Calculated properties

transition-state theory on HSE06-D3(BJ)//r2SCAN+rVV10 run on amorphous SiO2 with 4.1 OH per nm², reaction O-H* + HfCl4 → O-HfCl3* + HCl at a full inhibitor layer of dichlorodimethylsilane (bound by SiMe2Cl2 + H* → SiC2H6Cl* + HCl; 2.8 per nm²), less one molecule per cell,, 1.45 nm² cell, gas at 10 Pa (remark: not checked against measurements; one patch of a glass that a learned potential made; the slab has a lower form; with estimated vibrations) finished: Arrhenius parameter E_a for the rate constant from the adsorbed state at 250 °C = 0.77 eV, common logarithm of the forward reaction rate coefficient (per second, from the adsorbed state) at 250 °C = 5.7, log10 k_r (reverse reaction, k_r in s⁻¹) at 250 °C = 11.6, log10 of the reaction probability at 250 °C = -2.0
transition-state theory on optB88-vdW//r2SCAN+rVV10 run on amorphous TiO₂ film surface with an areal OH density of 4.1/nm², reaction O-H* + MoO2Cl2 → O-MoO2Cl* + HCl at a full inhibitor layer of acetic acid (bound by AcOH + OH* → C2H3O2* + H2O; 4.1 per nm²), less one molecule per cell,, supercell area 1.46 nm², p_gas = 10 Pa (remark: not checked against measurements; one patch of a glass that a learned potential made; with estimated vibrations) finished: Arrhenius parameter E_a for the rate constant from the adsorbed state at 400 °C = 0.69 eV, common logarithm of the forward reaction rate coefficient (per second, from the adsorbed state) at 400 °C = 8.0, log10 k_r (reverse reaction, k_r in s⁻¹) at 400 °C = 9.1, log10 of the reaction probability at 400 °C = -2.6
transition-state theory on rev-vdW-DF2//r2SCAN+rVV10 run on clean Mo(110), reaction [C2H5O]* + Mo(NtBu)2(NMe2)2 → NMe2* + [C2H5O]Mo(NtBu)2(NMe2) (Mo(NtBu)2(NMe2)2 = bis(tert-butylimido)bis(dimethylamido)molybdenum) at a full inhibitor layer of ethanol (bound by EtOH → C2H5O* + ½ H2; 5.9 per nm²), supercell area 1.54 nm², p_gas = 10 Pa (remark: not checked against measurements; from a constrained structure, not a true saddle; with estimated vibrations) finished: Arrhenius parameter E_a for the rate constant from the adsorbed state at 250 °C = 1.84 eV, common logarithm of the forward reaction rate coefficient (per second, from the adsorbed state) at 250 °C = -8.2, log10 k_r (reverse reaction, k_r in s⁻¹) at 250 °C = 4.9, log10 of the reaction probability at 250 °C = -22.8
transition-state theory on optB88-vdW//r2SCAN+rVV10 run on amorphous Al₂O₃ film surface with an areal OH density of 7.2/nm², reaction O-H* + HfCp(OMe)3 → O-Hf(C5H5)(OMe)2* + MeOH (HfCp(OMe)3 = (cyclopentadienyl)trimethoxohafnium), supercell area 1.11 nm², p_gas = 10 Pa (remark: r2SCAN+rVV10 missed its lab check on sticking probabilities; a lower path may exist; one patch of a glass that a learned potential made; the slab has a lower form) finished: Arrhenius parameter E_a for the rate constant from the adsorbed state at 250 °C = 0.10 eV, common logarithm of the forward reaction rate coefficient (per second, from the adsorbed state) at 250 °C = 10.7, log10 k_r (reverse reaction, k_r in s⁻¹) at 250 °C = 11.7, log10 of the reaction probability at 250 °C = 0.0
transition-state theory on optB88-vdW//r2SCAN+rVV10 run on amorphous Ta2O5 with 4.7 OH per nm², reaction O-H* + RuO4 → O-RuO3(OH)*, 1.27 nm² cell, gas at 10 Pa (remark: r2SCAN+rVV10 missed its lab check on sticking probabilities; a lower path may exist; one patch of a glass that a learned potential made; the slab has a lower form) finished: Arrhenius parameter E_a for the rate constant from the adsorbed state at 250 °C = 1.36 eV, common logarithm of the forward reaction rate coefficient (per second, from the adsorbed state) at 250 °C = -2.1, log10 k_r (reverse reaction, k_r in s⁻¹) at 250 °C = 9.9, log₁₀ of the forward reaction rate per surface site (s⁻¹) at 250 °C, back reaction ignored = -7.5
transition-state theory on HSE06-D3(BJ)//r2SCAN+rVV10 run on aminated m-HfO₂(001) slab carrying bridge-bonded NH₂ (3.8 nm⁻²) and bridge-bonded OH (3.8 nm⁻²), reaction NH2* + BuSH → SBu* + NH3 (BuSH = butanethiol), supercell area 1.06 nm², p_gas = 10 Pa (remark: r2SCAN+rVV10 missed its lab check on sticking probabilities; the slab has a lower form) finished: Arrhenius parameter E_a for the rate constant from the adsorbed state at 250 °C = 0.44 eV, common logarithm of the forward reaction rate coefficient (per second, from the adsorbed state) at 250 °C = 8.3, log10 k_r (reverse reaction, k_r in s⁻¹) at 250 °C = 10.6, log10 of the reaction probability at 250 °C = -1.4
transition-state theory on optB88-vdW//r2SCAN+rVV10 run on clean W(110), reaction [C2H3O2]* + Ru(tmm)(CO)3 → [C2H3O2]Ru(tmm)(CO)2* + CO (Ru(tmm)(CO)3 = tricarbonyl(trimethylenemethane)ruthenium) at a full inhibitor layer of acetic acid (bound by AcOH → C2H3O2* + ½ H2; 7.4 per nm²), supercell area 1.48 nm², p_gas = 10 Pa (remark: not checked against measurements; an unconfirmed saddle; with estimated vibrations) finished: Arrhenius parameter E_a for the rate constant from the adsorbed state at 250 °C = 1.42 eV, common logarithm of the forward reaction rate coefficient (per second, from the adsorbed state) at 250 °C = -3.4, log10 k_r (reverse reaction, k_r in s⁻¹) at 250 °C = 6.2, log10 of the reaction probability at 250 °C = -17.4
transition-state theory on rev-vdW-DF2//r2SCAN+rVV10 run on clean Co(0001), reaction Hf(NMe2)4 → C8H23HfN4* + H* (by C-H scission; Hf(NMe2)4 = tetrakis(dimethylamido)hafnium) at a full inhibitor layer of acetic acid (bound by AcOH → C2H3O2* + ½ H2; 6.8 per nm²), supercell area 1.47 nm², p_gas = 10 Pa (remark: not checked against measurements; the inhibitors move aside, over an unknown barrier; with estimated vibrations) finished: Arrhenius parameter E_a for the rate constant from the adsorbed state at 250 °C = 1.95 eV, common logarithm of the forward reaction rate coefficient (per second, from the adsorbed state) at 250 °C = -8.9, log10 of the reaction probability at 250 °C = -23.7
transition-state theory on optB88-vdW//r2SCAN+rVV10 run on clean Cu(111), reaction [C4H9O3P]H* + HfCp(NMe2)3 → [C4H9O3P]Hf(C5H5)(NMe2)2* + HNMe2 (HfCp(NMe2)3 = (cyclopentadienyl)tris(dimethylamido)hafnium) at a full inhibitor layer of butylphosphonic acid (bound by BuPO3H2 → PC4H10O3* + ½ H2; 5.4 per nm²), less one molecule per cell,, supercell area 1.48 nm², p_gas = 10 Pa (remark: not checked against measurements; from a constrained structure, not a true saddle; the reference layer relaxed to a lower form; with estimated vibrations) finished: Arrhenius parameter E_a for the rate constant from the adsorbed state at 250 °C = 1.72 eV, common logarithm of the forward reaction rate coefficient (per second, from the adsorbed state) at 250 °C = -3.8, log10 k_r (reverse reaction, k_r in s⁻¹) at 250 °C = 11.0, log10 of the reaction probability at 250 °C = -16.8
transition-state theory on r2SCAN+rVV10 run on amorphous Si₃N₄ with 4.3 NH₂ and 4.3 NH per 100 Å² of surface, reaction MoF6 → MoF5* + F* at a full inhibitor layer of acetic acid (bound by AcOH + NH2* → C2H3O2* + NH3; 4.3 per nm²), less one molecule per cell,, supercell area 1.16 nm², p_gas = 10 Pa (remark: not checked against measurements; its edge-sharing tetrahedra may be unusually reactive; one patch of a glass that a learned potential made; the slab has a lower form; with estimated vibrations) finished: Arrhenius parameter E_a for the rate constant from the adsorbed state at 400 °C = 0.60 eV, log10 of the attempt frequency for reaction from the adsorbed state in s⁻¹ at 400 °C = 12.8, common logarithm of the forward reaction rate coefficient (per second, from the adsorbed state) at 400 °C = 8.2, log10 k_r (reverse reaction, k_r in s⁻¹) at 400 °C = 5.9, log₁₀ of the forward reaction rate per surface site (s⁻¹) at 400 °C, back reaction ignored = 1.7
transition-state theory on rev-vdW-DF2//r2SCAN+rVV10 run on pristine TiN(100), reaction Ru(EtCp)(dmpd) → Ru(dmpd)* + EtCp* (Ru(EtCp)(dmpd) = (2,4-dimethylpentadienyl)(ethylcyclopentadienyl)ruthenium) at a full inhibitor layer of butanethiol (bound by BuSH → C4H9S* + ½ H2; 5.6 per nm²), supercell area 1.78 nm², p_gas = 10 Pa (remark: not checked against measurements; a structure isn't fully relaxed; a surface atom is drawn up, over an unknown barrier; from a constrained structure, not a true saddle; its electronic state is in doubt; the inhibitors move aside, over an unknown barrier; the reference layer relaxed to a lower form; with estimated vibrations) finished: Arrhenius parameter E_a for the rate constant from the adsorbed state at 250 °C = 7.93 eV, common logarithm of the forward reaction rate coefficient (per second, from the adsorbed state) at 250 °C = -62.5, log10 of the reaction probability at 250 °C = -78.7
transition-state theory on r2SCAN+rVV10 run on Mo native oxide, modeled as a-MoO₃ with 4.1 OH/nm², reaction [C2H5O]* + MoCl5 → Cl* + [C2H5O]MoCl4 at a full inhibitor layer of ethanol (bound by EtOH + OH* → C2H5O* + H2O; 3.4 per nm²), supercell area 1.46 nm², p_gas = 10 Pa (remark: not checked against measurements; from a constrained structure, not a true saddle; one patch of a glass that a learned potential made; the products lie above the transition state; with estimated vibrations) finished: Arrhenius parameter E_a for the rate constant from the adsorbed state at 400 °C = 0.81 eV, log10 of the attempt frequency for reaction from the adsorbed state in s⁻¹ at 400 °C = 13.2, common logarithm of the forward reaction rate coefficient (per second, from the adsorbed state) at 400 °C = 7.2, log10 of the reaction probability at 400 °C = -0.1
transition-state theory on HSE06-D3(BJ)//r2SCAN+rVV10 run on Si(100)-(2×1), with one Cl on each dimer atom, reaction Cl* + aniline → NHPh* + HCl, 1.18 nm² cell, gas at 10 Pa (remark: r2SCAN+rVV10 missed its lab check on sticking probabilities; the saddle may be that of another motion) finished: Arrhenius parameter E_a for the rate constant from the adsorbed state at 250 °C = 0.75 eV, common logarithm of the forward reaction rate coefficient (per second, from the adsorbed state) at 250 °C = 3.8, log10 k_r (reverse reaction, k_r in s⁻¹) at 250 °C = 6.9, log10 of the reaction probability at 250 °C = -9.6
transition-state theory on rev-vdW-DF2//r2SCAN+rVV10 run on bare Ru(0001), reaction HfCp(NMe2)3 → C11H22HfN3* + H* (by C-H scission; HfCp(NMe2)3 = (cyclopentadienyl)tris(dimethylamido)hafnium) at a full inhibitor layer of trimethylamine (bound by NMe3 → C3H8N* + ½ H2; 3.2 per nm²), 1.57 nm² cell, gas at 10 Pa (remark: not checked against measurements; an unconfirmed saddle; the inhibitors move aside, over an unknown barrier; with estimated vibrations) finished: Arrhenius parameter E_a for the rate constant from the adsorbed state at 250 °C = 1.31 eV, common logarithm of the forward reaction rate coefficient (per second, from the adsorbed state) at 250 °C = -4.3, log10 k_r (reverse reaction, k_r in s⁻¹) at 250 °C = 8.8, log10 of the reaction probability at 250 °C = -17.6
transition-state theory on HSE06-D3(BJ)//r2SCAN+rVV10 run on 4H-SiC(0001), with one H on each top Si atom, reaction Si-H* + HfCl4 → Si-Cl* + HfHCl3, 0.98 nm² cell, gas at 10 Pa (remark: r2SCAN+rVV10 missed its lab check on sticking probabilities; on the hexagonally stacked one of this polytype's two terraces) finished: Arrhenius parameter E_a for the rate constant from the adsorbed state at 250 °C = 1.43 eV, common logarithm of the forward reaction rate coefficient (per second, from the adsorbed state) at 250 °C = -2.0, log10 of the reaction probability at 250 °C = -14.1
transition-state theory on rev-vdW-DF2//r2SCAN+rVV10 run on Cu₂O(100) slab with 5.6 bridge-bonded OH per nm² (native Cu oxide model), reaction [C6H6N]* + HfCl4 → Cl* + [C6H6N]HfCl3 at a full inhibitor layer of aniline (bound by aniline + OH* → C6H6N* + H2O; 4.2 per nm²), supercell area 1.43 nm², p_gas = 10 Pa (remark: not checked against measurements; from a constrained structure, not a true saddle; with estimated vibrations) finished: Arrhenius parameter E_a for the rate constant from the adsorbed state at 250 °C = 1.62 eV, common logarithm of the forward reaction rate coefficient (per second, from the adsorbed state) at 250 °C = -3.0, log10 of the reaction probability at 250 °C = -17.3